First-principles data

Compound  Space group  System  Method  Remark  Result
monoclinic Ga2InBAs4 (010)  Cm  7.8 Å thin film  LDA  -  electron affinity (EA) 4.26 eV
Hf2PtSe4Te2  -  sheet  HISS  doubtful  electron affinity (EA) 4.39 eV
monoclinic Zn3Cd2MgO6  Pm  Hg replacing Cd (site 1 of 2), 1 in every 4 substituted  r2SCAN  -  substitution energy 1.89 eV
monoclinic Cr2Ca2O5  Cm  Co replacing Cr (4-fold site), 1 in every 8 substituted  vdW-DF2  not the ground state; doubtful: it includes the strain energy of another functional's geometry  substitution energy 1.26 eV
rhombohedral ZnRh3  R-3m  -  vdW-DF2  -  DOS near EF (about ±0.4 eV) 1.147 states/eV per atom
hexagonal InNiLa3S7  P6_3  -  r2SCAN  not the ground state  heat of formation -1.84 eV atom⁻¹
monoclinic ordered PbSe0.25Te0.75  Pm  Sb replacing Pb (site 3 of 4), 1 in every 16 substituted  MS0  doubtful: it includes the strain energy of another functional's geometry  substitution energy 1.31 eV
tetragonal TaHfSi  I4/mmm  -  MACE-MPA-0 (machine-learned potential)  -  heat of formation -0.64 eV atom⁻¹